SrMg4Si2 in P42/mnm / DFT (r2SCAN) / mean Bader charge (Sr): 1.36 e / mean Bader charge (Si): -3.05 e
SmPd2Al3 in P6/mmm / DFT (r2SCAN) / mean Bader charge (Sm): 1.56 e / mean Bader charge (Pd): -2.24 e / mean Bader charge (Al): 0.97 e
Eu2CuS3 in Pnma / DFT (r2SCAN) / mean Bader charge (Eu): 1.65 e / mean Bader charge (Cu): 0.44 e / mean Bader charge (S): -1.25 e
ZrSnS2 in P63/mmc / DFT (r2SCAN) / mean Bader charge (Zr): 1.89 e / mean Bader charge (Sn): 0.45 e / mean Bader charge (S): -1.17 e
ordered SrMg0.5Zn0.5Cu3 in C2/m / DFT (r2SCAN) / mean Bader charge (Sr): 1.37 e / mean Bader charge (Mg): 1.32 e / mean Bader charge (Cu): -0.65 e / mean Bader charge (Zn): -0.19 e
(S8)3(AsBr3) in R3m / r2SCAN+rVV10 / mean Bader charge (As): 1.01 e / mean Bader charge (S): 0.00 e / mean Bader charge (Br): -0.34 e
Na2Ga3Sb3 in Pnma / r2SCAN+rVV10 / mean Bader charge (Na): 0.84 e / mean Bader charge (Ga): 0.16 e / mean Bader charge (Sb): -0.72 e
Mn2RuIr6 in P-1 / DFT (r2SCAN) / mean Bader charge (Mn): 0.91 e / mean Bader charge (Ru): 0.21 e / mean Bader charge (Ir): -0.34 e